transition-state theory on r²SCAN+rVV10 run on one N2 molecule on free-standing graphene with a divacancy whose 4 rim atoms are replaced by O (remark: not checked against measurements; rough, by a factor of ten or more; no tunnelling) finished: log10 of the rate of crossing the barrier through the sheet in s⁻¹ (per opening, from the gas at 1 bar, 25 °C) = -75.3, log10 of the prefactor for crossing the barrier through the sheet in s⁻¹ (per opening, from the gas at 1 bar, 25 °C) = 3.2, log10 of the rate of crossing the barrier through the sheet in s⁻¹ (per opening, from the gas at 1 bar, 400 °C) = -30.9, log10 of the prefactor for crossing the barrier through the sheet in s⁻¹ (per opening, from the gas at 1 bar, 400 °C) = 3.9
transition-state theory on RPBE-D3(0) on r²SCAN+rVV10 geometries run on one NO molecule on free-standing monolayer h-BN with a six-atom hole (one ring) whose 6 rim atoms each carry one H (remark: not checked against measurements; the molecule can also react with the sheet; rough, by a factor of ten or more; no tunnelling) finished: log10 of the rate of crossing the barrier through the sheet in s⁻¹ (per opening, from the gas at 1 bar, 25 °C) = -11.4, log10 of the rate of crossing the barrier through the sheet in s⁻¹ (per opening, from the gas at 1 bar, 400 °C) = -2.0